TaNbVRu in P4mm
functional: DFT (r2SCAN)
G: 97.5 GPa
E: 256 GPa
transverse contraction ratio: 0.32
density: 11.3 g/cm^3
bulk modulus of elasticity: 231 GPa
universal anisotropic index: 0.09

calcium manganese diphosphate (CaMnP₂O₇) in P2₁/c
functional: r2SCAN+U
magnetic moment per atom: 0.00 μB/atom

Mn11Fe(PO4)12 in Pm
functional: r2SCAN+U
ratio of bulk modulus to shear modulus: 1.42
compressional wave velocity: 5.17 km/s
shear-wave speed c_s: 3.12 km/s
average acoustic velocity: 3.45 km/s
Θ_D: 454 K
κ_L,min: 1.2 W/m·K

rocksalt scandium monobismuthide in Fm3̄m
functional: r2SCAN+rVV10
imaginary part of the dielectric constant due to interband transitions at 3 eV: 16
imaginary part of the dielectric constant due to interband transitions at 5 eV: 8.2